Calculated properties

In₂Ga₂S₃Te (No. 156) by MACE-MPA-0+D3(BJ) (machine-learned potential) => C44 15.37 GPa, Voigt-Reuss-Hill Poisson ratio ν_VRH 0.261
RbKPtF₆ (No. 149) by SevenNet-0 (machine-learned potential) => C44 6.41 GPa, Voigt-Reuss-Hill Poisson ratio ν_VRH 0.345, longitudinal sound velocity v_l (polycrystalline) 2.479 km s⁻¹, transverse elastic wave velocity in the polycrystal 1.207 km s⁻¹, θ_D^el 145.5 K